Within DFT-HSE06, Ga_Hf defect near the interface between amorphous HfO₂ and the amorphous In₃GaZn₂O₈ beneath it (layer: amorphous HfO₂, distance from interface 2: 0.7 Å, bonded atoms: 8 O) (remark: one site in one model; shallow levels aren't counted) is found to have a lowest-formation-energy charge state with the Fermi level at the valence band edge of amorphous In₃GaZn₂O₈ of 0.00 e and an equilibrium charge state at EF = EC in a-In₃GaZn₂O₈ of -1 e. Within HISS, V_O with added S near the a-Al₂O₃/a-In₃GaZn₂O₈ interface (within non-crystalline Al₂O₃, 0.4 Å from interface no. 1) (remark: one site in one model; shallow levels aren't counted; the passivant doesn't stay bonded at the defect; a more oxidized form may be more stable; its depth differs with its charge) is found to have a lowest-formation-energy charge state with the Fermi level at the valence band edge of amorphous In₃GaZn₂O₈ of 6 e.